Calculated properties

| Compound | Symmetry | System | Method | Remark | E − E(P3m1 order, 40% unlike pairs) [meV/atom] |
|---|---|---|---|---|---|
| InY2AlN4 | P3m1 | P3m1 order with 10% unlike pairs | HSEsol | doubtful: it includes the strain energy of another functional's geometry | -10.45 |
| trigonal In2GaAlN4 (indium gallium aluminum nitride) | P3m1, #156 | P3m1 ordered phase, 10% dissimilar pairs | MACE-MPA-0+D3(BJ) (machine-learned potential) | - | 10.10 |
| Mg2CdZnO4 | P3m1 | P3m1 order with 10% unlike pairs | PBE+D3(BJ) | doubtful: it includes the strain energy of another functional's geometry | 6.425 |
| trigonal Ga2InAlP4 (gallium indium aluminum phosphide) | P3m1, #156 | P3m1 ordered phase, 30% dissimilar pairs | LDA | doubtful: it includes the strain energy of another functional's geometry | -1.412 |
| trigonal Cd4SSe2Te | P3m1, #156 | P3m1 ordered phase, 20% dissimilar pairs | PBEsol | - | 0.561 |